Simulation summary

Calculations on the band of the Si-O stretch of OH bonded to Si (the lower in wavenumber of 2 such; one mode per cell) at the reacting site after the step Zn-O-H* + HfCl4 → Zn-O-HfCl3* + HCl (earlier: ZnMe2 binds at O-H and loses Me as CH4, then H2O replaces the grafted group's Me with OH, releasing CH4) on α-cristobalite SiO₂(101) surface with 4.9 single silanol groups per nm² (1.6 nm² supercell) with GGA-PBEsol (remark: such values missed their lab check in r2SCAN+rVV10; the product may have lower forms) yield an ω_harm of 851 cm-1.
Calculations on the band of the Al-O stretch of OH bonded to Al (mixed with the motion of the slab's own bonds; the lower in wavenumber of 2 such; 8 modes per cell) on AlN(0001), with OH on three in four of the top Al atoms and H2O on the rest (1.0 nm² cell) with GGA-PBEsol (remark: not checked against measurements; the slab has an unscreened polarization field; rough, from few k-points) yield an in-plane IR intensity per cell (x + y) of 500 km/mol.
With r2SCAN+rVV10, we obtain for a polar Pca2_1 HfO₂(001) slab between the (110) faces of two tungsten electrodes shorted together (8 cation planes thick, bcc W strained to fit the film, abrupt single-domain model, polarization counted from cubic fluorite, with 1/2 N added for each outermost cation at its top interface, polarized away from the top interface) (remark: not checked against measurements) an internal electric field along the film normal (positive along the polarization) of 2.3 MV/cm.
Calculations on a Zn atom (bonded to 4 O; 3.63 Å from the defect) at an O vacancy (charge +2; the missing O was bonded to 2 In and 2 Zn; nearest metals In at 2.2 Å, Zn at 2.2 Å, In at 2.3 Å, Zn at 2.8 Å and Zn at 3.4 Å) in amorphous In-Zn oxide (In:Zn = 1:2) with LAK on r2SCAN geometries (remark: such values missed their lab check; a learned potential made the glass) yield a nuclear quadrupole coupling constant C_Q of ⁶⁷Zn of 15.6 MHz.
With r²SCAN, we obtain for H lattice diffusion in face-centred cubic Cu (remark: this method missed its lab check) a migration barrier of interstitial H of 0.36 eV.
Calculations on the reaction Si2H6* → SiH3SiH2* + H* on Ni/Si-terminated NiSi(111) precovered with 6.9 Cl per nm² (1.16 nm² cell) with RPBE//rev-vdW-DF2 (remark: not checked against measurements; the layer rearranges into a higher form than its reference, and a lower one may exist) yield a reaction energy with each species adsorbed separately of -0.11 eV.
With harmonic transition-state theory on r2SCAN+rVV10//rev-vdW-DF2, we obtain for the step SiH₄* + F* → SiH₃* + HF* on Si-terminated Mo₃Si(110) at a pre-existing F coverage of 17.7 per nm² (1.35 nm² surface supercell) (remark: the same calculation in rev-vdW-DF2 missed its lab check on clean surfaces' barriers; the surface itself rearranges; the layer rearranges into a higher form than its reference, and a lower one may exist; only an estimate, as no saddle converged) a log10 of the reverse rate constant in s⁻¹ at 300 °C, per site at unit coverages of 3.4.
With HSE, we obtain for substitutional aluminum (Al_In) near the interface in an amorphous Al₂O₃-on-In₃GaZn₂O₈ stack, both layers amorphous (layer: amorphous In₃GaZn₂O₈, distance from interface 1: 2.3 Å, bonded atoms: 5 O) (remark: one site in one model) a total spin magnetic moment (q = 0) of 0.00 μ_B, a distance from the Al atom to its nearest bonded neighbor, O, in the 0 charge state of 1.798 angstrom and an IAO charge of the Al atom, charge state 0 of 1.19 e.
With harmonic transition-state theory on RPBE//rev-vdW-DF2, we obtain for the formation of CH₃* and OH* from CH₃OH* on molybdenum (110) precovered with CH₂CHCH₂ at an areal density of 2.7 × 10¹⁴ cm⁻² (1.12 nm² surface supercell) (remark: only an estimate, as no saddle converged) a log10 of the forward rate constant in s⁻¹ at 200 °C of 5.9, a log10 of the forward rate constant in s⁻¹ at 300 °C of 7.3, a log10 of the forward rate constant in s⁻¹ at 400 °C of 8.4 and a log10 of the reverse rate constant in s⁻¹ at 300 °C, per site at unit coverages of -5.2.
Calculations on W_i in amorphous Ga₂O₃ (charge state q = +5, electron chemical potential at midgap, average over the cells' most stable sites) with r²SCAN (remark: not checked against measurements; a learned potential made the glass; charge or spin leaves the guest in some cells) yield a dissolution energy relative to bulk W of -2.48 eV and an E_sol (ref. free W atom) of -10.41 eV.
With PBE0-D3(BJ)/SMD//B3LYP-D4, we obtain for SiH(SiH₃)₂-H + HF (Si-H cleavage in water, Si cluster model) (with 4 extra explicit water molecules and 1 M etchant, via an associative route) (remark: this method missed its lab check) a ΔG of the reactant complex vs. separated reactants (25 °C) of 30.4 kJ/mol, a Gibbs free energy of the intermediate (adduct) relative to the separated reactants at 25 °C of 77.8 kJ/mol, a Gibbs energy ΔG of the second TS (silicon–hydrogen bond cleavage and 2 hydrogen transfers) relative to the separate reactants at 25 °C of 83.0 kJ/mol and a G_rel of the product complex (25 °C, reference: infinitely separated reactants) of -10.8 kJ/mol.
With TASK, we obtain for V_O–S complex near the a-HfO₂/a-In₂O₃ interface (5.4 Å into the a-HfO₂ from interface 1) (remark: one site in one model; one charge is only metastable; the defect moves or rebonds away from this site; a nearby site is lower; a lower state of another sort isn't counted; includes a wider rearrangement of the stack; an unsure charge correction; its depth differs with its charge; the same calculation in HSE06 missed its lab check) a (+6/+5) charge transition level above the a-In₂O₃ VBM of 3.25 eV.
With TASK on r2SCAN geometries, we obtain for 1.56 at.% Zn-substituted Si (Fd-3m, impurity density 7.7×10²⁰ cm⁻³) (regularly spaced neutral dopants, constrained to the pristine r2SCAN cell, no SO coupling) (remark: the same calculation in HSE06 missed its lab check) a hole optical mass from rigid-band filling of the pure host to the same carrier concentration of 0.362 m0 and a rigid-band unscreened plasma energy of the pristine host at equal hole density of 2.43 eV.
With PBEsol on HSE06 geometries, we obtain for the complex formed by a N-for-P substitution and a missing In atom (N_P–v_In) in zincblende indium phosphide (space group F4̄3m, #216) (charge -2, spin 1/2, about Cs symmetry, nucleus: In with 4 P at 2.53 to 2.60 Å, 6.37 Å from the atom with the most spin, mean of 2 alike) a Voronoi spin population of the atom of 0.009 electrons.
Calculations on a W vacancy near the interface of amorphous HfO2 on monolayer WSe2 (3.2 Å into the monolayer WSe2 from interface 1, at a site bonded to 6 Se) with HISS (remark: one site in one model; the carrier is trapped on other atoms nearby; the defect moves or rebonds away from this site; the same calculation in HSE06 missed its lab check) yield a Hubbard U of the defect level, U_eff, with q = +1 as the middle charge state of 0.56 eV, a Hubbard U of the defect level, U_eff, with q = 0 as the middle charge state of -0.24 eV and a Hubbard U of the defect level, U_eff, with q = -1 as the middle charge state of 0.23 eV.
Calculations on the reaction cyclo[CH2CH2CHCHCH]* → CpH* + H* on Al/Cu-terminated η2-CuAl(001) (axes b < c < a) with r2SCAN+rVV10//rev-vdW-DF2 (remark: not checked against measurements) yield a reaction energy with each species adsorbed separately of 0.11 eV.